According to r2SCAN ΔSCF on r2SCAN+rVV10 geometries, a C atom (bonded to 3 H and Al; one of 2 alike) of intact adsorbed AlMe2Cl on F-terminated α-cristobalite SiO2(101) (4.9 F/nm²) (surface concentration Γ = 0.61 nm⁻²) (remark: not checked against measurements) has a shift in C 1s binding energy from that of C bonded to 3 H and Al in gas-phase dimethylaluminum chloride (DMAC) of -0.82 eV, an initial-state part of the C 1s shift (relative to C bonded to 3 H and Al in gaseous AlMe2Cl) of -0.30 eV and a final-state (screening) part of the C 1s shift (relative to C bonded to 3 H and Al in gaseous AlMe2Cl) of -0.52 eV.

At the r2SCAN ΔSCF on r2SCAN+rVV10 geometries level, a C atom (bonded to 3 H and In; one of 2 alike) of intact adsorbed InMe3 on Al2O3 (amorphous, 7.2 surface F per nm²) (surface concentration Γ = 0.90 nm⁻²) (remark: not checked against measurements; one small patch, and a learned potential made the glass; the surface is metastable, as it has a lower form; at best metastable, as a reacted form is lower; a bond of the surface opens) shows a ΔEB(C 1s) relative to gas-phase TMIn (C bound to 3 H and In) of 1.31 eV, an initial-state part of the C 1s shift (relative to C bonded to 3 H and In in gaseous InMe3) of 1.96 eV and a final-state (screening) part of the C 1s shift (relative to C bonded to 3 H and In in gaseous InMe3) of -0.65 eV.

According to PBEsol ΔSCF on r2SCAN+rVV10 geometries, a C atom (bonded to 3 H and C; one of 2 alike) of intact adsorbed acetylacetone (enol) on am-HfO2 with a surface OH concentration of 6.7 per nm² (surface concentration Γ = 0.84 nm⁻²) (remark: not checked against measurements; one small patch, and a learned potential made the glass) has a carbon 1s core-electron binding energy shift (ΔCEBE) relative to the C site bonded to 3 H and one C in gaseous H(acac), 1.50 Å from its non-hydrogen neighbor of -1.03 eV.

At the r2SCAN ΔSCF on r2SCAN+rVV10 geometries level, a C atom (bonded to 3 H and O; one of 4 alike) of intact adsorbed Hf(OMe)4 on bare (0001)-oriented ruthenium surface (surface concentration Γ = 0.99 nm⁻²) (remark: not checked against measurements; the hole is probably overscreened in this small cell; a charge-transfer final state, so the main line may lie higher) shows a core-level C 1s binding-energy shift (relative to C bonded to 3 H and O in gaseous Hf(OMe)4, after adding the adsorbate-free surface's work function) of -0.28 eV and a final-state (screening) part of the C 1s shift (relative to C bonded to 3 H and O in gaseous Hf(OMe)4, after adding the adsorbate-free surface's work function) of -1.45 eV.

At the PBEsol ΔSCF on r2SCAN+rVV10 geometries level, a C atom (bonded to 3 H and Al; one of 2 alike) of intact adsorbed AlMe2Cl on Si(100)-(2×1):H,NH2 with one of each on every dimer and all NH2 along the same edge of the row (surface concentration Γ = 0.85 nm⁻²) (remark: not checked against measurements) shows a shift in C 1s binding energy from that of C bonded to 3 H and Al in gas-phase dimethylaluminum chloride (DMAC) of -2.32 eV.

According to r2SCAN ΔSCF on r2SCAN+rVV10 geometries, a C atom (bonded to 3 H and C) of intact adsorbed BuSH on Ir(111), with a quarter layer of O in fcc hollows (2×2) (coverage 0.98 per nm²) (remark: not checked against measurements) has a core-level C 1s binding-energy shift (relative to C bonded to 3 H and C in gaseous BuSH, after adding the adsorbate-free surface's work function) of -0.83 eV, an initial-state part of the C 1s shift (relative to C bonded to 3 H and C in gaseous BuSH, after adding the adsorbate-free surface's work function) of 0.78 eV and a final-state (screening) part of the C 1s shift (relative to C bonded to 3 H and C in gaseous BuSH, after adding the adsorbate-free surface's work function) of -1.61 eV.

At the r2SCAN ΔSCF on r2SCAN+rVV10 geometries level, a C atom (in CH3Ga; bonded to 3 H and Ga) of reacted GaMe3 (split into CH3Ga (on Mo) and 2 × CH3 (on Mo)) on bare (110)-oriented molybdenum surface (surface concentration Γ = 0.89 nm⁻²) (remark: not checked against measurements; other products may be lower) shows a chemical shift ΔEb of the C 1s core level, vacuum-referenced by adding the adsorbate-free surface's work function, relative to C bound to 3 H and Ga in an isolated Ga(CH3)3 molecule of -1.35 eV, an initial-state part of the C 1s shift (relative to C bonded to 3 H and Ga in gaseous GaMe3, after adding the adsorbate-free surface's work function) of 0.88 eV and a final-state (screening) part of the C 1s shift (relative to C bonded to 3 H and Ga in gaseous GaMe3, after adding the adsorbate-free surface's work function) of -2.23 eV.